## oxygen vacancy with incorporated fluorine near the interface between amorphous HfO₂ and the amorphous Al₂O₃ beneath it, at a depth of 1.9 Å in amorphous HfO₂ from interface 1
hybrid DFT (HSE06) results
remark: one site in one model; the defect moves or rebonds away from this site; a lower structure may be missing; a nearby site is lower; a lower state of another sort isn't counted; not checked against measurements
E_bind (> 0 if bound) relative to interstitial F 5.2 Å into amorphous HfO₂, E_F at VBM (a-HfO₂): 0.14 eV
E_bind (> 0 if bound) relative to interstitial F 5.2 Å into amorphous HfO₂, E_F at mid-gap (a-HfO₂): 0.14 eV